First-principles data

According to DFT-r2SCAN, B2 Mg1 Rh5 Sc2 in P4/mbm has an imaginary part of the interband dielectric function at 3 eV of 13 and an imaginary part of the interband dielectric function at 5 eV of 10.
According to r2SCAN+rVV10, La3 Te5 in P63/mcm has an imaginary part of the interband dielectric function at 0.5 eV of 0.04, an imaginary part of the interband dielectric function at 0.75 eV of 0.26, an imaginary part of the interband dielectric function at 1 eV of 0.30, an imaginary part of the interband dielectric function at 1.25 eV of 0.41, an imaginary part of the interband dielectric function at 1.5 eV of 1.2 and an imaginary part of the interband dielectric function at 2 eV of 3.7.
According to DFT-r2SCAN, ScPtP in P-6m2 has an imaginary part of the interband dielectric function at 3 eV of 13 and an imaginary part of the interband dielectric function at 5 eV of 6.7.
According to DFT-r2SCAN, B1 Re3 in Cmcm has an imaginary part of the interband dielectric function at 3 eV of 20 and an imaginary part of the interband dielectric function at 5 eV of 17.
At the DFT-r2SCAN level, Ca1 Sc1 Sn2 in Amm2 shows an imaginary part of the interband dielectric function at 3 eV of 14 and an imaginary part of the interband dielectric function at 5 eV of 8.9.
According to r2SCAN+rVV10, Cs2KTe3 in Cmcm has an imaginary part of the interband dielectric function at 0.5 eV of 0.47, an imaginary part of the interband dielectric function at 0.75 eV of 0.08, an imaginary part of the interband dielectric function at 1 eV of 0.03, an imaginary part of the interband dielectric function at 1.25 eV of 0.05, an imaginary part of the interband dielectric function at 1.5 eV of 0.10 and an imaginary part of the interband dielectric function at 2 eV of 0.13.
At the DFT-r2SCAN level, Ce1 Rh1 in Cmcm shows an imaginary part of the interband dielectric function at 3 eV of 23 and an imaginary part of the interband dielectric function at 5 eV of 8.4.
At the DFT-r2SCAN level, Mg1 Rh3 Sc2 in P4/mmm shows an imaginary part of the interband dielectric function at 0.5 eV of 49, an imaginary part of the interband dielectric function at 0.75 eV of 46, an imaginary part of the interband dielectric function at 1 eV of 40, an imaginary part of the interband dielectric function at 1.25 eV of 29, an imaginary part of the interband dielectric function at 1.5 eV of 21 and an imaginary part of the interband dielectric function at 2 eV of 12.
At the DFT-r2SCAN level, Hf2 Mg1 Zr3 in P4/mmm shows an imaginary part of the interband dielectric function at 0.5 eV of 72, an imaginary part of the interband dielectric function at 0.75 eV of 55, an imaginary part of the interband dielectric function at 1 eV of 44, an imaginary part of the interband dielectric function at 1.25 eV of 33, an imaginary part of the interband dielectric function at 1.5 eV of 28 and an imaginary part of the interband dielectric function at 2 eV of 21.
According to r2SCAN+rVV10, As1 Si3 Te3 Y8 in R-3m has an imaginary part of the interband dielectric function at 3 eV of 8.8 and an imaginary part of the interband dielectric function at 5 eV of 8.7.
According to DFT-r2SCAN, Co1 Fe4 Rh1 Si2 in P-4m2 has an imaginary part of the interband dielectric function at 0.5 eV of 33, an imaginary part of the interband dielectric function at 0.75 eV of 18, an imaginary part of the interband dielectric function at 1 eV of 14, an imaginary part of the interband dielectric function at 1.25 eV of 23, an imaginary part of the interband dielectric function at 1.5 eV of 28 and an imaginary part of the interband dielectric function at 2 eV of 29.
At the DFT-r2SCAN level, Al2 Ga2 La1 Mg1 in P-3m1 shows an imaginary part of the interband dielectric function at 0.5 eV of 95, an imaginary part of the interband dielectric function at 0.75 eV of 73, an imaginary part of the interband dielectric function at 1 eV of 51, an imaginary part of the interband dielectric function at 1.25 eV of 39, an imaginary part of the interband dielectric function at 1.5 eV of 30 and an imaginary part of the interband dielectric function at 2 eV of 23.